DFT results

According to r2SCAN+rVV10, antipolar orthorhombic (Pbca) ZrO2 with Eu on 6.25% of the cation sites and compensating vacancies on 1.56% of the O sites (stress-free, one quasi-random Zr30Eu2O63 cell) has an effective coordination number of europium of 6.4, a mean bond distance of Eu to its bonded neighbours of 2.306 Å, an effective coordination number of zirconium of 6.7, a mean bond distance of Zr to its bonded neighbours of 2.148 Å, an effective coordination number of oxygen of 3.4 and a mean bond distance of O to its bonded neighbours of 2.151 Å.